Compound & Symmetry & Theory & Intraband plasma frequency [eV] & RMS Fermi velocity [×10⁵ m/s] & ρ$_{0}$ × λ [×10⁻¹⁶ Ω m²] & Smallest intraband plasma frequency [eV] & Highest plasma frequency ω$_{p}$ in any direction [eV] & Product of resistivity and electron mean free path along the most favourable axis [×10⁻¹⁶ Ω m²] \\
\hline
Ba8AgZn2 & C2/m & r²SCAN & 1.79 & 2.30 & 37.6 & 1.53 & 2.09 & 28.4 \\
calcium nickel silicide Ca$_{2}$Ni$_{3}$Si$_{5}$ & Ibam, orthorhombic & r²SCAN & 3.65 & 4.81 & 18.9 & 3.28 & 3.92 & 17.2 \\
intermetallic MgZn$_{3}$ & Pmmn, orthorhombic & r²SCAN & 7.42 & 11.9 & 11.1 & 6.86 & 7.72 & 10.2 \\
intermetallic YAgSn$_{2}$ & P4/mmm, tetragonal & r²SCAN & 5.65 & 8.26 & 13.6 & 5.42 & 6.10 & 11.7 \\
Ni4CoO8 & C2/m & r2SCAN+U & 2.36 & 4.23 & 38.9 & 2.17 & 2.46 & 36.9 \\
intermetallic CaScGa$_{2}$Al$_{2}$ & P$\bar{3}$m1, trigonal & r²SCAN & 4.15 & 5.17 & 16.1 & 4.12 & 4.23 & 15.2 \\
intermetallic Ta$_{3}$FeRu$_{2}$ & Cmmm, orthorhombic & r²SCAN & 3.01 & 3.66 & 21.8 & 2.75 & 3.29 & 19.1 \\
hafnium aluminum silicide Hf$_{4}$Al$_{11}$Si & Pmmm, orthorhombic & r²SCAN & 4.45 & 6.31 & 17.4 & 3.43 & 4.88 & 14.4 \\
intermetallic FeCo & C2/m, monoclinic & r²SCAN & 6.96 & 6.58 & 8.37 & 6.88 & 7.11 & 7.91 \\
intermetallic Ni$_{3}$Al$_{2}$ & P4/mmm, tetragonal & r²SCAN & 4.77 & 4.29 & 10.3 & 3.68 & 5.23 & 8.41 \\
BaGe & Cmcm & r²SCAN & 1.83 & 4.26 & 73.6 & 0.81 & 2.53 & 43.3 \\
Ti3Pd4Al2 & C2/m & r²SCAN & 2.22 & 2.30 & 25.1 & 1.78 & 2.50 & 21.6 \\